Relaxed structures from a DFT study of the reaction SnCl2(g) + H* → SnHCl2* (insertion in a surface bond) at a surface Si atom on H-covered Si(111)

They can include metastable forms, forms that only their symmetry keeps from distorting, and reference structures, such as a clean host or a free molecule. Many lattices were held, and may come from another functional. Learned potentials proposed many of the starting structures, and made any amorphous part.

A slab (2 Cl, 18 H, 72 Si and 1 Sn atoms), relaxed in r2SCAN+rVV10 with the first 27 atoms held:
93
Lattice="11.5311 0 0 -5.7655 9.9862 0 0 0 27.5" pbc="T T F"
H 0 0 6
H 3.844 0 6
H 7.687 0 6
H -1.922 3.329 6
H 1.922 3.329 6
H 5.765 3.329 6
H -3.844 6.657 6
H 0 6.657 6
H 3.844 6.657 6
Si 0 0 7.49
Si 3.844 0 7.49
Si 7.687 0 7.49
Si -1.922 3.329 7.49
Si 1.922 3.329 7.49
Si 5.765 3.329 7.49
Si -3.844 6.657 7.49
Si 0 6.657 7.49
Si 3.844 6.657 7.49
Si 0 2.219 8.275
Si 3.844 2.219 8.275
Si 7.687 2.219 8.275
Si -1.922 5.548 8.275
Si 1.922 5.548 8.275
Si 5.766 5.548 8.275
Si -3.844 8.877 8.275
Si 0 8.877 8.275
Si 3.844 8.877 8.275
Si 0 2.219 10.624
Si 3.844 2.217 10.622
Si 7.688 2.218 10.623
Si -1.921 5.546 10.623
Si 1.922 5.547 10.623
Si 5.767 5.547 10.622
Si -3.842 8.876 10.621
Si 0 8.876 10.622
Si 3.844 8.876 10.623
Si 1.922 1.108 11.407
Si 5.766 1.108 11.406
Si 9.611 1.108 11.408
Si 0.002 4.437 11.412
Si 3.844 4.436 11.405
Si 7.689 4.437 11.407
Si -1.921 7.765 11.408
Si 1.921 7.766 11.406
Si 5.769 7.767 11.402
Si 1.923 1.104 13.758
Si 5.765 1.106 13.757
Si 9.611 1.108 13.759
Si 0.002 4.436 13.766
Si 3.845 4.433 13.756
Si 7.69 4.436 13.758
Si -1.923 7.764 13.759
Si 1.921 7.767 13.757
Si 5.773 7.767 13.751
Si -1.92 3.326 14.546
Si 1.926 3.321 14.547
Si 5.768 3.325 14.54
Si 0 6.658 14.549
Si 3.85 6.657 14.521
Si 7.689 6.653 14.547
Si -1.92 9.982 14.546
Si 1.923 9.985 14.542
Si 5.766 9.983 14.546
Si 1.925 3.298 16.903
Si 5.767 3.32 16.89
Si 9.61 3.325 16.896
Si -3.841 6.653 16.9
Si -0.021 6.668 16.907
Si 3.864 6.664 16.867
Si -5.763 9.982 16.899
Si -1.923 9.981 16.897
Si 1.918 9.985 16.891
Si 1.929 5.546 17.556
Si 5.767 5.538 17.65
Si -0.008 2.212 17.672
Si 3.855 2.208 17.669
Si 7.69 2.216 17.656
Si -1.928 5.535 17.674
Si -3.843 8.871 17.663
Si 0.001 8.885 17.67
Si 3.84 8.875 17.65
H 5.741 5.542 19.146
H 1.979 5.569 19.08
H 3.831 8.851 19.146
H -0.011 2.209 19.163
H 3.867 2.208 19.161
H 7.684 2.213 19.15
H -1.931 5.534 19.165
H -3.842 8.871 19.157
H 0.006 8.897 19.161
Sn 2.374 5.778 21.227
Cl 1.872 3.438 21.348
Cl 0.121 6.585 21.349

A slab (2 Cl, 18 H, 72 Si and 1 Sn atoms), relaxed in r2SCAN+rVV10 with the first 27 atoms held:
93
Lattice="11.5311 0 0 -5.7655 9.9862 0 0 0 27.5" pbc="T T F"
H 0 0 6
H 3.844 0 6
H 7.687 0 6
H -1.922 3.329 6
H 1.922 3.329 6
H 5.765 3.329 6
H -3.844 6.657 6
H 0 6.657 6
H 3.844 6.657 6
Si 0 0 7.49
Si 3.844 0 7.49
Si 7.687 0 7.49
Si -1.922 3.329 7.49
Si 1.922 3.329 7.49
Si 5.765 3.329 7.49
Si -3.844 6.657 7.49
Si 0 6.657 7.49
Si 3.844 6.657 7.49
Si 0 2.219 8.275
Si 3.844 2.219 8.275
Si 7.687 2.219 8.275
Si -1.922 5.548 8.275
Si 1.922 5.548 8.275
Si 5.766 5.548 8.275
Si -3.844 8.877 8.275
Si 0 8.877 8.275
Si 3.844 8.877 8.275
Si -0.002 2.219 10.622
Si 3.845 2.219 10.623
Si 7.688 2.218 10.621
Si -1.922 5.545 10.621
Si 1.923 5.547 10.624
Si 5.766 5.547 10.623
Si -3.845 8.875 10.622
Si 0.002 8.877 10.623
Si 3.844 8.876 10.623
Si 1.921 1.109 11.399
Si 5.768 1.109 11.407
Si 9.609 1.108 11.408
Si 0.001 4.437 11.408
Si 3.845 4.438 11.41
Si 7.688 4.436 11.408
Si -1.92 7.764 11.399
Si 1.924 7.765 11.411
Si 5.764 7.765 11.408
Si 1.921 1.105 13.747
Si -1.923 7.763 13.747
Si 5.77 1.109 13.758
Si 9.608 1.107 13.759
Si -0.001 4.435 13.76
Si 3.848 4.438 13.764
Si 7.688 4.434 13.759
Si 1.926 7.767 13.765
Si 5.764 7.763 13.76
Si 1.925 3.323 14.535
Si 9.609 3.325 14.547
Si -3.841 6.654 14.536
Si -0.001 6.657 14.536
Si -5.764 9.984 14.536
Si -1.921 9.982 14.523
Si 5.768 3.326 14.553
Si 3.844 6.654 14.56
Si 1.923 9.985 14.554
Si 1.928 3.308 16.887
Si 5.767 3.325 16.906
Si 9.607 3.324 16.899
Si -0.014 6.667 16.888
Si 3.862 6.664 16.92
Si 7.686 6.657 16.883
Si -1.925 9.981 16.865
Si 1.922 9.983 16.907
Si 5.768 9.98 16.884
Si 1.917 5.542 17.611
Si -3.84 8.874 17.643
Si 0 2.211 17.651
Si 3.85 2.2 17.654
Si 7.688 2.214 17.669
Si -1.927 5.544 17.652
Si 5.781 5.542 17.672
Si -0.011 8.885 17.655
Si 3.85 8.887 17.672
H 0.01 2.211 19.147
H 3.837 2.159 19.144
H -1.923 5.552 19.148
H -3.834 8.877 19.137
H -0.051 8.895 19.145
H 7.693 2.217 19.163
H 5.815 5.561 19.162
H 3.882 8.906 19.162
Sn 1.778 5.456 20.191
H 0.476 4.702 21.006
Cl 3.707 4.436 21.062
Cl 1.864 7.63 21.077

A slab (2 Cl, 18 H, 72 Si and 1 Sn atoms), relaxed in r2SCAN+rVV10 with the first 27 atoms held:
93
Lattice="11.5311 0 0 -5.7655 9.9862 0 0 0 27.5" pbc="T T F"
H 0 0 6
H 3.844 0 6
H 7.687 0 6
H -1.922 3.329 6
H 1.922 3.329 6
H 5.765 3.329 6
H -3.844 6.657 6
H 0 6.657 6
H 3.844 6.657 6
Si 0 0 7.49
Si 3.844 0 7.49
Si 7.687 0 7.49
Si -1.922 3.329 7.49
Si 1.922 3.329 7.49
Si 5.765 3.329 7.49
Si -3.844 6.657 7.49
Si 0 6.657 7.49
Si 3.844 6.657 7.49
Si 0 2.219 8.275
Si 3.844 2.219 8.275
Si 7.687 2.219 8.275
Si -1.922 5.548 8.275
Si 1.922 5.548 8.275
Si 5.766 5.548 8.275
Si -3.844 8.877 8.275
Si 0 8.877 8.275
Si 3.844 8.877 8.275
Si 0 2.217 10.622
Si 3.846 2.217 10.623
Si 7.689 2.218 10.622
Si -1.922 5.546 10.622
Si 1.924 5.546 10.623
Si 5.767 5.547 10.622
Si -3.845 8.874 10.621
Si 0.002 8.876 10.623
Si 3.845 8.876 10.623
Si 1.923 1.107 11.401
Si 5.769 1.108 11.408
Si 9.61 1.108 11.407
Si 0.001 4.436 11.405
Si 3.847 4.437 11.407
Si 7.688 4.436 11.407
Si -1.921 7.766 11.402
Si 1.925 7.765 11.409
Si 5.765 7.765 11.408
Si 1.925 1.102 13.748
Si -1.924 7.767 13.75
Si 5.771 1.108 13.759
Si 9.611 1.106 13.759
Si 0 4.434 13.756
Si 3.849 4.437 13.76
Si 7.689 4.435 13.759
Si 1.927 7.767 13.762
Si 5.768 7.763 13.76
Si -1.921 3.325 14.544
Si 1.926 3.321 14.526
Si -3.839 6.654 14.543
Si -0.001 6.658 14.529
Si -5.762 9.984 14.54
Si -1.918 9.984 14.537
Si 5.769 3.326 14.551
Si 3.847 6.654 14.554
Si 1.925 9.985 14.551
Si 1.929 3.301 16.875
Si 5.771 3.326 16.903
Si 9.608 3.323 16.895
Si -3.842 6.656 16.893
Si -0.018 6.67 16.878
Si 3.868 6.665 16.914
Si -5.761 9.978 16.889
Si -1.919 9.984 16.885
Si 1.927 9.983 16.904
Si 0.001 2.212 17.647
Si 1.916 5.538 17.558
Si 3.852 2.211 17.662
Si 7.69 2.214 17.666
Si -1.922 5.542 17.654
Si 5.781 5.541 17.675
Si -3.837 8.875 17.654
Si 0 8.882 17.661
Si 3.851 8.884 17.675
H 0.017 2.218 19.143
H 1.851 5.495 19.083
H -3.836 8.877 19.148
H 3.831 2.203 19.154
H 7.696 2.218 19.16
H -1.905 5.552 19.15
H 5.801 5.552 19.165
H -0.021 8.874 19.152
H 3.873 8.896 19.165
Sn 1.554 5.381 21.244
Cl 3.819 4.601 21.325
Cl 2.026 7.732 21.267

A slab (2 Cl, 18 H, 72 Si and 1 Sn atoms), relaxed in r2SCAN+rVV10 with the first 27 atoms held:
93
Lattice="11.5311 0 0 -5.7655 9.9862 0 0 0 27.5" pbc="T T F"
H 0 0 6
H 3.844 0 6
H 7.687 0 6
H -1.922 3.329 6
H 1.922 3.329 6
H 5.765 3.329 6
H -3.844 6.657 6
H 0 6.657 6
H 3.844 6.657 6
Si 0 0 7.49
Si 3.844 0 7.49
Si 7.687 0 7.49
Si -1.922 3.329 7.49
Si 1.922 3.329 7.49
Si 5.765 3.329 7.49
Si -3.844 6.657 7.49
Si 0 6.657 7.49
Si 3.844 6.657 7.49
Si 0 2.219 8.275
Si 3.844 2.219 8.275
Si 7.687 2.219 8.275
Si -1.922 5.548 8.275
Si 1.922 5.548 8.275
Si 5.766 5.548 8.275
Si -3.844 8.877 8.275
Si 0 8.877 8.275
Si 3.844 8.877 8.275
Si 0.001 2.217 10.622
Si 3.846 2.217 10.622
Si 7.689 2.218 10.622
Si -1.921 5.546 10.622
Si 1.924 5.547 10.623
Si 5.767 5.547 10.622
Si -3.844 8.875 10.622
Si 0.002 8.875 10.623
Si 3.845 8.875 10.622
Si 1.925 1.108 11.404
Si 5.769 1.107 11.407
Si 9.611 1.108 11.407
Si 0.002 4.435 11.404
Si 3.846 4.436 11.406
Si 7.689 4.436 11.406
Si -1.921 7.766 11.405
Si 1.925 7.766 11.408
Si 5.767 7.765 11.408
Si 1.927 1.107 13.754
Si 5.77 1.107 13.758
Si 9.612 1.107 13.758
Si 0.002 4.432 13.754
Si 3.847 4.437 13.757
Si 7.69 4.436 13.757
Si -1.922 7.765 13.754
Si 1.928 7.766 13.759
Si 5.768 7.764 13.759
Si -1.92 3.325 14.543
Si 1.926 3.325 14.539
Si 5.769 3.326 14.543
Si -3.841 6.653 14.544
Si 0.002 6.653 14.527
Si 3.848 6.653 14.549
Si -5.76 9.984 14.538
Si -1.917 9.983 14.541
Si 1.925 9.985 14.548
Si 0.008 -0.001 16.886
Si 3.84 0 16.892
Si 7.697 0.002 16.901
Si 1.927 3.316 16.89
Si 5.772 3.327 16.893
Si 9.61 3.323 16.893
Si -0.003 6.648 16.873
Si 3.855 6.657 16.903
Si 7.688 6.653 16.894
Si 1.923 5.542 17.628
Si 0.003 8.867 17.627
Si 0.002 2.215 17.655
Si 3.853 2.217 17.658
Si 7.689 2.22 17.665
Si -1.92 5.543 17.651
Si 5.772 5.541 17.666
Si -3.842 8.871 17.656
Si 3.856 8.879 17.654
H 0.006 2.214 19.149
H 1.893 5.537 19.128
H -1.905 5.551 19.147
H -0.004 8.84 19.13
H 3.873 8.893 19.145
H 3.849 2.216 19.153
H 7.69 2.231 19.158
H 5.782 5.538 19.159
H -3.843 8.875 19.151
Sn 1.484 7.578 21.247
Cl 3.74 6.808 21.375
Cl 1.965 9.909 21.408
